{"compound": "gaseous Se(NH2)(OiPr)", "system": "name: amido(isopropoxo)selenium", "method": "CCSD(T)//ωB97X-D3(BJ)", "remark": "not checked against measurements", "vertical ionization energy [eV]": 8.64, "adiabatic electron affinity [eV]": 0.30, "anion vertical detachment energy [eV]": 1.99}